Calculated properties

According to r2SCAN+rVV10, chalcopyrite-type CuPN2 has a formation enthalpy of -0.33 eV per atom.
At the HSE06+D3 level, IOF3 (iodosyl trifluoride) (#19) shows a calculated band gap of 5.00 eV.